DFT results

a-HfO$_{2}$ (6.7 OH/nm²), reaction O-H* + LaCp3 → O-La(C5H5)2* + CpH (LaCp3 = tris(cyclopentadienyl)lanthanum) at a full inhibitor layer of aniline (bound by aniline + OH* → C6H6N* + H2O; 4.2 per nm²), less one molecule per cell,, 1.19 nm² cell, gas at 10 Pa by transition-state theory on rev-vdW-DF2//r²SCAN+rVV10 (remark: not checked against measurements; a surface atom is drawn up, over an unknown barrier; an unconfirmed saddle; one patch of a glass that a learned potential made; with estimated vibrations) -> log10 of the net turnover frequency in s⁻¹ at 150 °C, neglecting competing reactions -14.2, log10 of the net turnover frequency in s⁻¹ at 250 °C, neglecting competing reactions -11.9, log10 of the net turnover frequency in s⁻¹ at 350 °C, neglecting competing reactions -10.3
bare TiN(100) surface, reaction [C6H6N]* + WCl5 → Cl* + [C6H6N]WCl4 at a full inhibitor layer of aniline (bound by aniline → C6H6N* + ½ H2; 4.5 per nm²), 1.78 nm² cell, gas at 10 Pa by transition-state theory on optB88-vdW//r²SCAN+rVV10 (remark: not checked against measurements; from a constrained structure, not a true saddle; in the adsorbed product the ligand only bridges to the surface; its electronic state is in doubt; the adsorbed precursor is ionized, so this holds only at about one per cell; the separated products may be too high; the top may be a constrained point on the way into the layer; with estimated vibrations) -> log10 of the net turnover frequency in s⁻¹ at 250 °C, neglecting competing reactions -13.8, log10 of the net turnover frequency in s⁻¹ at 400 °C, neglecting competing reactions -11.3, log10 of the net turnover frequency in s⁻¹ at 550 °C, neglecting competing reactions -9.6